Calculated properties

crystal, symmetry, method, result
PuS2O9, No. 2, DFT (r2SCAN), Pu-site μ_spin magnitude (incl. SOC) 1.47 μB
V2MnIr, No. 216, DFT (r2SCAN), Mn-site μ_spin magnitude (incl. SOC) 3.48 μB; total spin moment M_spin with spin–orbit coupling (SOC) 1.99 μB per formula unit